crystal, symmetry, case, method, remark, result
Cd3Zn4O7, R3m, "neutral Zn vacancy (site 3 of 4), 42-atom cell", r²SCAN+rVV10, -, net μ_spin per cell 1.952 Bohr magnetons; maximum site-projected spin moment 0.339 Bohr magnetons
CaAgRhH6, F-43m, "Mn_Rh, 1 in 4", PBEsol, -, net μ_spin per cell 2 Bohr magnetons
Al4PAsSb2, P3m1, "V_Al[0] (next to 3 P and 1 Sb), 32-atom cell", r2SCAN, "doubtful: the moment doesn't fit the electron count, so bands are partly filled on this k-mesh", net μ_spin per cell 1.444 Bohr magnetons; maximum site-projected spin moment 0.343 Bohr magnetons
ilmenite-type calcium tin oxide, -, "Ga_Sn, 1 in 8", LC-ωPBE, -, net μ_spin per cell 1 Bohr magnetons
SnS2 (tin(IV) sulfide), I41/amd, "Ir_Sn, 1 in 8", r²SCAN+D3(BJ), -, net μ_spin per cell 0.999 Bohr magnetons; maximum site-projected spin moment 0.351 Bohr magnetons
La2HfO5, C2/c, "Hf_i[0], 48-atom cell", PBEsol, -, net μ_spin per cell 2 Bohr magnetons
SiSe2 (silicon(IV) selenide), P21/c, "Nb_Si (site 2 of 2), 1 in 8", r²SCAN+D3(BJ), -, net μ_spin per cell 1 Bohr magnetons; maximum site-projected spin moment 0.748 Bohr magnetons
CdCN2 (cadmium carbodiimide), R-3m, "vanadium-for-Cd substitution, 6.25% V", vdW-DF-cx, -, net μ_spin per cell 3 Bohr magnetons; maximum site-projected spin moment 2.613 Bohr magnetons
alpha-cristobalite germanium oxide, P41212, "V_Ge[0], 24-atom cell", r2SCAN, -, net μ_spin per cell 4 Bohr magnetons; maximum site-projected spin moment 0.854 Bohr magnetons
AgAlS2, P3m1, "C substituting for S (4-fold site), 1 in 18", AM05, -, net μ_spin per cell 1.998 Bohr magnetons; maximum site-projected spin moment 0.413 Bohr magnetons
Bi2S3O12, C2/c, "Zn_Bi, 1 in 4", PBEsol+D3, -, net μ_spin per cell 1 Bohr magnetons; maximum site-projected spin moment 0.466 Bohr magnetons
MoCuAl2, P4/mmm, "Mo_Cu[0], 32-atom cell", PBEsol, doubtful, net μ_spin per cell 0.658 Bohr magnetons
ordered Cd0.25Zn0.75O, P21, "As_O (site 1 of 4), 1 in 16", MS-PBEl, -, net μ_spin per cell 1 Bohr magnetons; maximum site-projected spin moment 0.250 Bohr magnetons
Ta3MnGa2C2, P3m1, "Mo substituting for Ta (site 2 of 3), 1 in 12", HSE06, doubtful, net μ_spin per cell 13.66 Bohr magnetons
KScTl2I6, R3, "neutral Cu interstitial, 30-atom cell", r2SCAN, -, net μ_spin per cell 1 Bohr magnetons; maximum site-projected spin moment 0.300 Bohr magnetons
Cu2ZnSiS4, Pmn21, "Bi substituting for Si, 1 in 4", r2SCAN, -, net μ_spin per cell 0.999 Bohr magnetons; maximum site-projected spin moment 0.124 Bohr magnetons
Cs3MgH5, I4/mcm, "Sb_Mg, 1 in 4", r2SCAN, -, net μ_spin per cell 1.004 Bohr magnetons; maximum site-projected spin moment 0.176 Bohr magnetons
NaAu3TiTe4, P-43m, "V_Ti[0], 36-atom cell", r2SCAN, "doubtful: the moment doesn't fit the electron count, so bands are partly filled on this k-mesh", net μ_spin per cell 1.13 Bohr magnetons; maximum site-projected spin moment 0.107 Bohr magnetons
CTAS (Ca3Al3Si2TaO14), -, "V_Ca[0], 46-atom cell", r²SCAN+rVV10, doubtful: the cell isn't fully relaxed, net μ_spin per cell 2 Bohr magnetons; maximum site-projected spin moment 0.447 Bohr magnetons
HFeO2, P1, "Zn substituting for Fe (site 2 of 2), 1 in 16", r²SCAN+rVV10, doubtful, net μ_spin per cell 4 Bohr magnetons
MgSeO4 (magnesium selenate), I-4, "vanadium-for-Se substitution, 1 in 8", PBEsol, -, net μ_spin per cell 1 Bohr magnetons; maximum site-projected spin moment 0.224 Bohr magnetons
K2NaCrF6, Fm-3m, "F_i[0], 30-atom cell", r²SCAN+rVV10, -, net μ_spin per cell 8 Bohr magnetons; maximum site-projected spin moment 2.531 Bohr magnetons
CuAuF5, C2/c, "Cl_F (next to 1 Au), 1 in 20", r²SCAN+D3(BJ), -, net μ_spin per cell 4 Bohr magnetons; maximum site-projected spin moment 0.775 Bohr magnetons
geikielite (magnesium metatitanate), -, "Br_O, 1 in 24", r2SCAN, doubtful: the cell isn't fully relaxed, net μ_spin per cell 1 Bohr magnetons; maximum site-projected spin moment 0.347 Bohr magnetons